Calculated properties

r2SCAN+rVV10 with HSE06 band edges run on hexagonal molybdenum disulfide (0001)/magnesium fluoride (101) interface finished: valence offset (film less substrate) = 4.94 eV, conduction offset (film less substrate) = -3.24 eV
r2SCAN+rVV10 with HSE06 band edges run on silica(101) [P43212]/sodium iodide (110) interface finished: valence offset (film less substrate) = -2.02 eV, conduction offset (film less substrate) = 1.10 eV
r2SCAN+rVV10 with HSE06 band edges run on strontium oxide (100)/TiPtSn(110) interface finished: valence offset (film less substrate) = -3.27 eV, conduction offset (film less substrate) = 0.295 eV
r2SCAN+rVV10 with HSE06 band edges run on germanium selenide (001)/SiC2N4(110) interface finished: valence offset (film less substrate) = 2.37 eV, conduction offset (film less substrate) = -1.86 eV
r2SCAN+rVV10 with HSE06 band edges run on P-3m1 CaMg2Bi2(10-11) on P3121 Te(10-10) finished: valence offset (film less substrate) = 0.480 eV, conduction offset (film less substrate) = 0.638 eV
r2SCAN+rVV10 with HSE06 band edges run on indium arsenide (110)/Si2CN4(100) interface finished: valence offset (film less substrate) = 1.51 eV, conduction offset (film less substrate) = -3.96 eV
r2SCAN+rVV10 with HSE06 band edges run on bismuth ferrite (11-20)/praseodymium aluminate (10-14) interface (remark: 4f levels left out) finished: valence offset (film less substrate) = 0.602 eV, conduction offset (film less substrate) = -1.46 eV
r2SCAN+rVV10 with HSE06 band edges run on aluminum tetraoxycarbide (010)/tungsten disulfide (0001) interface finished: valence offset (film less substrate) = -2.93 eV, conduction offset (film less substrate) = 0.774 eV
r2SCAN+rVV10 with HSE06 band edges run on gallium antimonide (110)/cubic copper(I) iodide (110) interface finished: valence offset (film less substrate) = 0.969 eV, conduction offset (film less substrate) = -0.972 eV
r2SCAN+rVV10 with HSE06 band edges run on thallium tetrafluoroaluminate (001)/magnesium dititanate (110) interface finished: valence offset (film less substrate) = 0.489 eV, conduction offset (film less substrate) = 1.30 eV
r2SCAN+rVV10 with HSE06 band edges run on P-3m1 Mg3Nb6O11(01-12) on P-4m2 InGaSb2(001) [zincblende (100)] finished: valence offset (film less substrate) = -0.523 eV
r2SCAN+rVV10 with HSE06 band edges run on beryllium telluride (100)/K2HgO2(001) interface, fit 2 finished: valence offset (film less substrate) = 3.01 eV, conduction offset (film less substrate) = 2.11 eV